| Formula | Space group | Case | Functional | Remark | Result |
|---|---|---|---|---|---|
| (100) CaIr₂SiGe surface | I4mm, No. 107 | 8.2 Å thick | GGA-PBEsol | - | surface energy 1.9 J/m2 |
| PbSnS₂ | P2₁/c, No. 14 | indium substitutional on lead (InPb), substitution level 1/8 | SevenNet-l3i5 (machine-learned potential) | doubtful: it includes the strain energy of another functional's geometry | energy of substitution 0.4 eV |
| HfGe₂Si₃N₈ | R3̄m, No. 166 | aluminum substitutional on silicon (AlSi), substitution level 1/6 | r²SCAN | - | energy of substitution 0.5 eV |
| Ag₂IrF₆ | P3̄1m, No. 162 | neutral silver-site vacancy (VAg), 27 atoms/cell | r²SCAN | - | mean outward relaxation of the nearest neighbours around the defect 0.025 Å; maximum displacement of a host atom from its unrelaxed position 0.122 Å |